Task: estimate the r2SCAN+rVV10 result for the reaction Al* + CH3CN(g) → Al(CH3CN)* at a top Al atom (originally bonded to 5 F) on 5-coordinate surface site on α-AlF$_3$(01$\bar{1}$2) (periodic surface cell, 1.92 nm² in area) (remark: not checked against measurements).
Answer: reaction energy ΔE for taking up the ligand -1.99 eV

Task: estimate the RPBE//r2SCAN+rVV10 result for the reaction Zr(CH3)* + F* + Al(CH3)3(g) → Zr(CH3)2* + AlF(CH3)2(g) at a top Zr atom (originally bonded to 6 F) on β-ZrF4(-111) (1.80 nm² cell) (remark: not checked against measurements).
Answer: reaction energy ΔE for taking up the ligand 0.80 eV

Task: estimate the HSE06-D3(BJ)//r2SCAN+rVV10 result for the reaction Ba* + F* + Hacac(g) → Ba(acac)* + HF(g) at a top Ba atom (originally bonded to 7 F) on BaF$_2$ surface with (111) orientation (periodic surface cell, 1.48 nm² in area) (remark: not checked against measurements).
Answer: reaction energy ΔE for taking up the ligand 0.19 eV

Q: What does RPBE//r2SCAN+rVV10 give for the reaction Hf(CF3COO)2* + F* + CF3COOH(g) → Hf(CF3COO)3* + HF(g) at a top Hf atom (originally bonded to 6 F) on HfF$_4$ surface with (100) orientation (periodic surface cell, 1.52 nm² in area) (remark: not checked against measurements)?
A: The reaction energy ΔE for taking up the ligand is 0.42 eV.

Q: What does RPBE//r2SCAN+rVV10 give for the reaction Al(CO)* + CO(g) → Al(CO)2* at a top Al atom (originally bonded to 2 O and 2 F) on amorphous Al$_2$O$_3$ with 7.2 F/nm² (periodic surface cell, 1.11 nm² in area) (remark: not checked against measurements; a state may be metastable; one patch of a glass that a learned potential made; the surface is metastable, as it has a lower form)?
A: The reaction energy ΔE for taking up the ligand is 1.17 eV.

Q: What does ωB97M-V//r2SCAN+rVV10 give for the reaction Ni* + Cl* + iPrOH(g) → Ni(OiPr)* + HCl(g) at a top Ni atom (originally bonded to 5 Cl) on NiCl$_2$ surface with (10$\bar{1}$4) orientation (periodic surface cell, 1.44 nm² in area) (remark: not checked against measurements)?
A: The reaction energy ΔE for taking up the ligand is 0.43 eV.

Q: What does r2SCAN+rVV10 give for the reaction Hf* + Cl* + CH3SH(g) → Hf(SCH3)* + HCl(g) at a top Hf atom (originally bonded to 4 O and 3 Cl) on chlorinated monoclinic HfO$_2$($\bar{1}$11) surface at a Cl coverage of 9.2 nm⁻² (periodic surface cell, 1.31 nm² in area) (remark: not checked against measurements; includes the strain of a crowded layer; may include a rearrangement of the surface)?
A: The reaction energy ΔE for taking up the ligand is 0.11 eV.

Task: estimate the ωB97M-V//r2SCAN+rVV10 result for the reaction Hf* + F* + Al(CH3)3(g) → Hf(CH3)* + AlF(CH3)2(g) at a top Hf atom (originally bonded to 6 F) on HfF$_4$ surface with (100) orientation (periodic surface cell, 1.52 nm² in area) (remark: not checked against measurements).
Answer: reaction energy ΔE for taking up the ligand 0.14 eV

Task: estimate the rev-vdW-DF2//r2SCAN+rVV10 result for the reaction Mg* + Cl* + H2O(g) → Mg(OH)* + HCl(g) at a top Mg atom (originally bonded to 5 Cl) on MgCl$_2$ surface with (10$\bar{1}$4) orientation (periodic surface cell, 1.56 nm² in area) (remark: not checked against measurements).
Answer: reaction energy ΔE for taking up the ligand -0.01 eV

Q: What does RPBE//r2SCAN+rVV10 give for the reaction La* + Cl* + HI(g) → LaI* + HCl(g) at a top La atom (originally bonded to 8 Cl) on LaCl$_3$ surface with (10$\bar{1}$0) orientation (periodic surface cell, 1.96 nm² in area) (remark: not checked against measurements)?
A: The reaction energy ΔE for taking up the ligand is 0.04 eV.

Q: What does rev-vdW-DF2//r2SCAN+rVV10 give for the reaction Mg* + F* + Si(CH3)3(OCH3)(g) → Mg(OCH3)* + SiF(CH3)3(g) at a top Mg atom (originally bonded to 5 F) on MgF$_2$ surface with (110) orientation (periodic surface cell, 1.58 nm² in area) (remark: not checked against measurements)?
A: The reaction energy ΔE for taking up the ligand is 0.12 eV.

Q: What does HSE06-D3(BJ)//r2SCAN+rVV10 give for the reaction Zn(dmae)* + F* + Hdmae(g) → Zn(dmae)2* + HF(g) (dmae = 2-dimethylaminoethoxide) at a top Zn atom (originally bonded to 4 F and 1 O) on fluorinated wurtzite ZnO(10$\bar{1}$0) with 11.9 F/nm² (periodic surface cell, 1.34 nm² in area) (remark: not checked against measurements; the surface is metastable, as it has a lower form)?
A: The reaction energy ΔE for taking up the ligand is -0.20 eV.

Q: What does HSE06-D3(BJ)//r2SCAN+rVV10 give for the reaction GaH* + F* + SiH4(g) → GaH2* + SiH3F(g) at a top Ga atom (originally bonded to 3 F and 2 O) on fluorinated β-Ga$_2$O$_3$(010) with 11.6 F/nm² (periodic surface cell, 1.37 nm² in area) (remark: not checked against measurements; a state may be metastable; the surface is metastable, as it has a lower form)?
A: The reaction energy ΔE for taking up the ligand is 0.34 eV.

Task: estimate the rev-vdW-DF2//r2SCAN+rVV10 result for the reaction Y(NMe2)* + F* + HNMe2(g) → Y(NMe2)2* + HF(g) at a top Y atom (originally bonded to 8 F) on YF$_3$ surface with (010) orientation (periodic surface cell, 1.66 nm² in area) (remark: not checked against measurements; a state may be metastable).
Answer: reaction energy ΔE for taking up the ligand 1.51 eV

Q: What does rev-vdW-DF2//r2SCAN+rVV10 give for the reaction La(CH3)* + F* + Al(CH3)3(g) → La(CH3)2* + AlF(CH3)2(g) at a top La atom (originally bonded to 9 F) on LaF3(0001) (1.33 nm² cell) (remark: not checked against measurements)?
A: The reaction energy ΔE for taking up the ligand is 0.88 eV.

Q: What does r2SCAN+rVV10 give for the reaction Zr* + F* + Zn(C2H5)2(g) → Zr(C2H5)* + ZnF(C2H5)(g) at a top Zr atom (originally bonded to already come out onto the surface, 6.4 Å from its site, and has 6 F) on F-terminated m-ZrO$_2$($\bar{1}$11) (18.0 F nm⁻²) (with surface reconstruction, 1.33 nm² surface cell) (remark: not checked against measurements; includes a rearrangement of the surface; the surface has many rebuilt forms, and lower ones may exist; the surface is metastable, as it has a lower form)?
A: The reaction energy ΔE for taking up the ligand is 0.94 eV.

Q: What does rev-vdW-DF2//r2SCAN+rVV10 give for the reaction Rh(acac)* + Hacac(g) → Rh(acac)2* + 0.5 H2(g) at the added Rh atom (originally bonded to 3 Rh) on Rh(111) surface with an adatom (periodic surface cell, 1.55 nm² in area) (remark: not checked against measurements; its electronic state is in doubt; r2SCAN+rVV10's magnetism here may be an artefact)?
A: The reaction energy ΔE for taking up the ligand is -1.85 eV.

Q: What does HSE06-D3(BJ)//r2SCAN+rVV10 give for the reaction Ga* + F* + CH3OH(g) → Ga(OCH3)* + HF(g) at a top Ga atom (originally bonded to 5 F) on GaF$_3$(01$\bar{1}$2) at its fivefold site (periodic surface cell, 2.01 nm² in area) (remark: not checked against measurements)?
A: The reaction energy ΔE for taking up the ligand is -0.24 eV.

Task: estimate the rev-vdW-DF2//r2SCAN+rVV10 result for the reaction ZnI* + F* + HI(g) → ZnI2* + HF(g) at a top Zn atom (originally bonded to 5 F) on ZnF2(110) (1.65 nm² cell) (remark: not checked against measurements; a state may be metastable).
Answer: reaction energy ΔE for taking up the ligand -0.16 eV

Task: estimate the r2SCAN+rVV10 result for the reaction Al(Me2amd)* + F* + H(Me2amd)(g) → Al(Me2amd)2* + HF(g) (Me2amd = N,N'-dimethylacetamidinate) at a top Al atom (originally bonded to 4 F and 2 O) on amorphous AlOF (in a rebuilt form of the surface, 1.39 nm² cell) (remark: not checked against measurements; a state may be metastable; one site of one small amorphous model).
Answer: reaction energy ΔE for taking up the ligand 1.51 eV

Task: estimate the RPBE//r2SCAN+rVV10 result for the reaction Ti(CH3COO)3* + CH3COOH(g) → Ti(CH3COO)4* + H* (on O) at a top Ti atom (originally bonded to 5 O) on bare r-TiO$_2$(110) (r = rutile) (periodic surface cell, 1.15 nm² in area) (remark: not checked against measurements; a state may be metastable; crowded by its periodic images; sensitive to the slab's thickness).
Answer: reaction energy ΔE for taking up the ligand 0.33 eV

Task: estimate the r2SCAN+rVV10 result for the reaction ZrCl2* + F* + SiCl4(g) → ZrCl3* + SiFCl3(g) at a top Zr atom (originally bonded to already come out onto the surface, 6.4 Å from its site, and has 6 F) on F-terminated m-ZrO$_2$($\bar{1}$11) (18.0 F nm⁻²) (with surface reconstruction, 1.33 nm² surface cell) (remark: not checked against measurements; the surface has many rebuilt forms, and lower ones may exist; the surface is metastable, as it has a lower form).
Answer: reaction energy ΔE for taking up the ligand -0.29 eV

Task: estimate the RPBE//r2SCAN+rVV10 result for the reaction In(OiPr)* + iPrOH(g) → In(OiPr)2* + H* (on O) at a top In atom (originally bonded to 5 O) on bare bixbyite-type In$_2$O$_3$(111) (periodic surface cell, 1.78 nm² in area) (remark: not checked against measurements; a state may be metastable).
Answer: reaction energy ΔE for taking up the ligand -0.41 eV

Task: estimate the rev-vdW-DF2//r2SCAN+rVV10 result for the reaction Sn(tfac)* + Htfac(g) → Sn(tfac)2* + H* (on O) (tfac = trifluoroacetylacetonate) at a top Sn atom (originally bonded to 5 O) on bare r-SnO$_2$(110) (r = rutile) (periodic surface cell, 1.29 nm² in area) (remark: not checked against measurements; a state may be metastable; crowded by its periodic images; sensitive to the slab's thickness).
Answer: reaction energy ΔE for taking up the ligand 0.00 eV